Simulation summary

HfO2: monoclinic HfO2 with 2 F and 1 Ti added, and 1 Hf and 1 O removed, structure faf289
functional: PBEsol
energy from the start: -0.19 eV